Calculated properties

With r2SCAN+rVV10, we obtain for AsS₅F (P1) a m_e* of 0.73 mₑ.
With DFT-r2SCAN, we obtain for SrCaH₂Cl₂ (P4mm) a m_e* of 0.60 mₑ.
Calculations on Fr₂TlCrF₆ (Fm3̄m) with r2SCAN+U yield a m_e* of 1.80 mₑ.
With DFT-r2SCAN, we obtain for NbP₂O₇ (Pca2₁) a m_e* of 2.80 mₑ.
With r2SCAN+rVV10, we obtain for TaF5 (Cc) a m_e* of 5.50 mₑ.
With r2SCAN+rVV10, we obtain for Ba₂HfSe₃S (Immm) a m_e* of 0.27 mₑ.
Calculations on KNpTaO₆ (Imma) with DFT-r2SCAN yield a m_e* of 3.70 mₑ.
Calculations on CaMoO₃ (C2/c) with r2SCAN+U yield a m_e* of 6.20 mₑ.
With r2SCAN+rVV10, we obtain for Rb₃Sc₃ZrSe₈ (R3̄m) a m_e* of 0.84 mₑ.
With DFT-r2SCAN, we obtain for PaPuO4 (R-3m) a m_e* of 3.60 mₑ.
With r2SCAN+rVV10, we obtain for CuS₃I (P1) a m_e* of 0.75 mₑ.
With DFT-r2SCAN, we obtain for Ga2Al2GeO8 (C2/m) a m_e* of 0.35 mₑ.
Calculations on AgIn₂AsS₂ (I4̄m2) with r2SCAN+rVV10 yield a m_e* of 0.07 mₑ.
With r2SCAN+rVV10, we obtain for C₁₆H₂₀O₂S (P1̄) a m_e* of 5.60 mₑ.
Calculations on HgNbI₆ (C2/m) with r2SCAN+rVV10 yield a m_e* of 1.60 mₑ.
Calculations on CsAgCrCl₆ (C2) with r2SCAN+U+rVV10 yield a m_e* of 15.00 mₑ.
With DFT-r2SCAN, we obtain for TiP₂O₇ (C2/c) a m_e* of 4.60 mₑ.
Calculations on Sr₆N₃ClF₂ (P3̄m1) with DFT-r2SCAN yield a m_e* of 0.45 mₑ.
With r2SCAN+U, we obtain for Li3CoFeO5 (C2/m) a m_e* of 4.40 mₑ.
With r2SCAN+U, we obtain for Ag₄CoF₇ (P1̄) a m_e* of 30.00 mₑ.
Calculations on Ba₂InOsO₆ (Fm3̄m) with DFT-r2SCAN yield a m_e* of 2.50 mₑ.
Calculations on C8H6N6NiZn (C2/c) with r2SCAN+rVV10 yield a m_e* of 2.30 mₑ.
Calculations on CsMg₃ZnAs₃ (Pmm2) with r2SCAN+rVV10 yield a m_e* of 0.36 mₑ.
Calculations on NaCa₂LaSe₄ (P2/m) with r2SCAN+rVV10 yield a m_e* of 0.50 mₑ.